First-principles data

Calculations on the reaction Si-H + HBr → Si-Br + H2 of one molecule with one Si-H bond in hydrogenated amorphous silicon-carbon alloy (a-SiC:H) with 42 at.% H (model composition Si₄₀C₄₄H₆₀) (cleavage of one 1.49 Å bond chosen for a low-lying product, between an attacked Si bonded to 1 H and 3 C and a leaving H bonded to 1 Si) with transition-state theory on r²SCAN+rVV10 (remark: not checked against measurements; the glass is a bond-switching model; may be several orders of magnitude too high; no tunnelling or back reaction) yield a log10(k/s⁻¹) at 25 °C, with the molecule already next to the bond of 5.5 and a lg r at 25 °C (reaction frequency r per bond in s⁻¹, gas uptake equilibrated at 1 bar) of -6.8.
Calculations on outward diffusion of B at the TiN(100) surface (B_sub → B_ads at 1.4 atoms nm⁻², minimum-energy sites, subsurface site taken within the first 2.15 Å) with r²SCAN+rVV10 + harmonic transition-state theory on rescaled rev-vdW-DF2 geometries and vibrations (remark: not checked against measurements; magnetic, but relaxed without spin; the highest saddle may be that of a move along the surface; the saddle leads to a state with a displaced host atom) yield a base-10 logarithm of the rate constant in s⁻¹ at 200 °C of 9.7, a base-10 logarithm of the rate constant in s⁻¹ at 300 °C of 10.3 and a base-10 logarithm of the rate constant in s⁻¹ at 400 °C of 10.7.
Calculations on the reaction Al-O + HF → Al-F + H-O of one molecule with one Al-O bond in amorphous MgAl2O4 (at one 1.84 Å bond picked for a low transition state, with the attacked Al bonded to 5 O, and the leaving O to 2 Al and 1 Mg at angles of 94° and 141° to the bond) with transition-state theory on r²SCAN+rVV10 (remark: not checked against measurements; a learned potential made the glass; the search is unsure in glasses with a metal; the attacked bond doesn't fully break; no tunnelling or back reaction) yield a log10(k/s⁻¹) at 400 °C, with the molecule already next to the bond of 11.2, a lg r at 400 °C (reaction frequency r per bond in s⁻¹, gas uptake equilibrated at 1 bar) of 8.0, a log10(k/s⁻¹) at 900 °C, with the molecule already next to the bond of 12.1 and a lg r at 900 °C (reaction frequency r per bond in s⁻¹, gas uptake equilibrated at 1 bar) of 7.3.
With transition-state theory on r²SCAN+rVV10, we obtain for the reaction Si-Si + H2 → Si-H + H-Si of one molecule with one Si-Si bond in Si₅₂N₅₆H₁₆ supercell representing Si-rich amorphous SiN:H with 13 at% H (one bond (d = 2.37 Å) picked for its low-lying product, attacked Si with 3 N and 1 Si neighbours, leaving Si with 3 N and 1 Si neighbours at 98°, 98°, 117° to the bond) (remark: not checked against measurements; the glass is a bond-switching model; may be several orders of magnitude too high; the highest of 2 saddles; no tunnelling or back reaction) a log10(k/s⁻¹) at 25 °C, with the molecule already next to the bond of -44.1 and a lg r at 25 °C (reaction frequency r per bond in s⁻¹, gas uptake equilibrated at 1 bar) of -48.7.
With r²SCAN+rVV10 + harmonic transition-state theory on rescaled rev-vdW-DF2 geometries and vibrations, we obtain for O penetration into Ti₅Si₃(0001) (Si/Ti termination) (2.1 O atoms per nm², from the lowest-energy adsorption site to the lowest-energy subsurface site at depth ≤ 2.15 Å) (remark: not checked against measurements; the slab may have a lower magnetic state) a base-10 logarithm of the rate constant in s⁻¹ at 200 °C of -0.8, a base-10 logarithm of the rate constant in s⁻¹ at 300 °C of 1.6 and a base-10 logarithm of the rate constant in s⁻¹ at 400 °C of 3.3.
Calculations on H out-diffusion at the Ru(101̄1) surface (H areal density 1.5 × 10¹⁴ cm⁻², depth 2.15–4.3 Å → 0–2.15 Å, lowest-energy subsurface site in each range, w/o tunneling) with BEEF-vdW + harmonic transition-state theory on rescaled rev-vdW-DF2 geometries and vibrations (remark: the same calculation in rev-vdW-DF2 missed its lab check) yield a base-10 logarithm of the rate constant in s⁻¹ at 200 °C of 7.2, a base-10 logarithm of the rate constant in s⁻¹ at 300 °C of 8.2 and a base-10 logarithm of the rate constant in s⁻¹ at 400 °C of 8.9.
Calculations on outward B migration at ferromagnetic Ni(100) (B areal density 1.8 nm⁻², from the energetically preferred site 2.15–4.3 Å below the surface to that in the top 2.15 Å) with RPBE + harmonic transition-state theory on rescaled rev-vdW-DF2 geometries and vibrations (remark: not checked against measurements; a whole plane shifted sideways, so it may depend on the slab's size; the saddle leads to a state with a displaced host atom) yield a base-10 logarithm of the rate constant in s⁻¹ at 200 °C of 3.9, a base-10 logarithm of the rate constant in s⁻¹ at 300 °C of 5.6 and a base-10 logarithm of the rate constant in s⁻¹ at 400 °C of 6.7.
With transition-state theory on r²SCAN+rVV10, we obtain for the reaction Mg-O + NH3 → Mg-NH2 + H-O of one molecule with one Mg-O bond in amorphous CaMgSi2O6 (at one 1.97 Å bond picked for a low product, with the attacked Mg bonded to 4 O, and the leaving O to 1 Si and 2 Mg at angles of 112° and 125° to the bond) (remark: not checked against measurements; a learned potential made the glass; other bonds change too; the search is unsure in glasses with a metal; includes the molecule's move from another atom, where it may react more easily; the attacked bond doesn't fully break; no tunnelling or back reaction) a log10(k/s⁻¹) at 400 °C, with the molecule already next to the bond of 2.6 and a log10(k/s⁻¹) at 900 °C, with the molecule already next to the bond of 7.2.
With transition-state theory on PBE0-D3(BJ) with Lindemann falloff, we obtain for the gas-phase reaction CH3CH2NH2 → C2H4 + NH3 (remark: the same calculation in ωB97M-V missed its lab check on main-group rates) a lg(k/s⁻¹) at 300 °C in 100 Pa of N₂ of -11.8.
Calculations on inward diffusion of B at the Si-terminated MnP-type RhSi(011) surface (axes b < a < c, 1.3 B atoms/nm², from its most stable site on the surface to that up to 2.15 Å deep) with RPBE + harmonic transition-state theory on rescaled rev-vdW-DF2 geometries and vibrations (remark: not checked against measurements) yield a base-10 logarithm of the rate constant in s⁻¹ at 200 °C of 6.4, a base-10 logarithm of the rate constant in s⁻¹ at 300 °C of 7.5 and a base-10 logarithm of the rate constant in s⁻¹ at 400 °C of 8.3.
Calculations on the reaction Ga-O + H2 → Ga-H + H-O of one molecule with one Ga-O bond in glassy Ga₂O₃ (a single typical 1.84 Å bond between the attacked Ga (bound to 5 O) and the leaving O (bound to 3 Ga, angles to the bond 99° and 129°)) with transition-state theory on r²SCAN+rVV10 (remark: not checked against measurements; a learned potential made the glass; other bonds change too; may be several orders of magnitude too high; the search is unsure in glasses with a metal; reducing the cations instead may be far more favourable; the attacked bond doesn't fully break; no tunnelling or back reaction) yield a log10(k/s⁻¹) at 25 °C, with the molecule already next to the bond of -23.1 and a lg r at 25 °C (reaction frequency r per bond in s⁻¹, gas uptake equilibrated at 1 bar) of -30.1.
Calculations on outward diffusion of F at the Al-terminated θ-CuAl2(001) surface (the most weakly bound atom of an adsorbed layer of 9.6 F atoms/nm² (7 per cell), with the others left on the surface, from its most stable site up to 2.15 Å deep to that on the surface) with RPBE + harmonic transition-state theory on rescaled rev-vdW-DF2 geometries and vibrations (remark: not checked against measurements; the layer reconstructs the surface, and other reconstructions may be lower; a whole plane shifted sideways, so it may depend on the slab's size; metastable, as a structure with a displaced host atom lies lower; the saddle leads to a state with a displaced host atom) yield a base-10 logarithm of the rate constant in s⁻¹ at 200 °C of 8.9, a base-10 logarithm of the rate constant in s⁻¹ at 300 °C of 9.6 and a base-10 logarithm of the rate constant in s⁻¹ at 400 °C of 10.0.